Q: What does r²SCAN+rVV10 give for Ac(OH)Br₂ in P2₁/m, no. 11?
A: The E_f is -2.29 eV atom⁻¹.

Task: estimate the DFT (r2SCAN) result for YCoIn₂ in Cmcm, no. 63.
Answer: E_f -0.33 eV atom⁻¹

Q: What does DFT (r2SCAN) give for YAg(SO₄)₂ in R3̄, no. 148?
A: The E_f is -1.89 eV atom⁻¹.

Q: What does DFT (r2SCAN) give for LaMgAl₄ in P6/mmm, no. 191?
A: The E_f is -0.33 eV atom⁻¹.

Task: estimate the DFT (r2SCAN) result for KPH₂S₂ in C2/c, no. 15.
Answer: E_f -0.62 eV atom⁻¹

Q: What does DFT (r2SCAN) give for Au8In2Al in C2/m?
A: The E_f is -0.17 eV atom⁻¹.

Q: What does r²SCAN+rVV10 give for C₃H₃NOS₂ in P2₁/c, no. 14?
A: The E_f is -0.23 eV atom⁻¹.

Q: What does DFT (r2SCAN) give for La₂NTeF in I4̄m2, no. 119?
A: The E_f is -2.57 eV atom⁻¹.

Task: estimate the DFT (r2SCAN) result for Hf₃NbZn₁₂ in P4/mmm, no. 123.
Answer: E_f -0.21 eV atom⁻¹

Q: What does DFT (r2SCAN) give for Hf₂TiPdN in P4/mmm, no. 123?
A: The E_f is -1.06 eV atom⁻¹.

Task: estimate the r²SCAN+rVV10 result for CsRbAgAs in P2₁/m, no. 11.
Answer: E_f -0.48 eV atom⁻¹

Q: What does DFT (r2SCAN) give for Hf₃Ti₃In₂ in Immm, no. 71?
A: The E_f is -0.13 eV atom⁻¹.

Task: estimate the r²SCAN+rVV10 result for ZrNiBi in Pmma, no. 51.
Answer: E_f -0.41 eV atom⁻¹

Task: estimate the DFT (r2SCAN) result for Fe2AuAl in I4/mmm.
Answer: E_f -0.17 eV atom⁻¹

Task: estimate the r²SCAN+rVV10 result for barium monosulfide in P6₃/mmc, no. 194.
Answer: E_f -2.38 eV atom⁻¹
Experimentally, BaS (Fm-3m) has a formation enthalpy of -465 kJ/mol (293 K).

Q: What does r²SCAN+rVV10 give for RhSbS₃ in P2₁/m, no. 11?
A: The E_f is -0.41 eV atom⁻¹.